compound & symmetry & functional & remark & result \\
\hline
CaLaY₂Te₄ & No. 10 & PET-OMAD-S (machine-learned potential) & without LO-TO splitting & highest zone-center phonon frequency 178 cm⁻¹ \\
Mn₅Ni & No. 47 & r2SCAN meta-GGA & - & density of states within about 0.2 eV of the Fermi level 1.099 states/eV per atom \\